First-principles data

Compound; System; Functional; Remark; Bader charge of the reacting Sn atom at the transition state [e]; Bader charge of the reacting O atom at the transition state [e]; Bader charge of the reacting Cl atom at the transition state [e]; Bader charge of the reacting H atom at the transition state [e]
hydroxylated (101) face of α-cristobalite (SiO2) bearing 4.9 Q³ silanols per nm²; "etch step (*O)3Sn(OH) + HCl(g) → (*O)3SnCl + H2O(g) (HCl replacing OH; Sn in place of the reacting Si atom), cell area 1.63 nm²"; r²SCAN+rVV10; "the saddle covers only a later part of the step; charges from the smooth valence density"; 2.42; -1.33; -0.51; 0.66